First-principles data

Calculations on the Zn<sub>Ga</sub>-Li<sub>i</sub> associate in monoclinic gallium oxide (most favourable atomic arrangement for each defect charge) with HSE06 hybrid DFT (remark: the supercell may bias an open shell's anisotropy; a charge isn't stable at this strain; not checked against measurements) yield a defect level E(+2/+1) − E<sub>v</sub>, (001) biaxial strain of -2% of 0.512 eV.
Calculations on the Cl<sub>O</sub>-Sc<sub>Zr</sub> associate in monoclinic zirconia (P2<sub>1</sub>/c, No. 14) (most favourable atomic arrangement for each defect charge) with HSE06 hybrid DFT (remark: its two charges lie on unlike sites or axes; it may have changed its form; not checked against measurements) yield a defect level E(+2/0) − E<sub>v</sub>, (001) biaxial strain of -2% of 0.957 eV.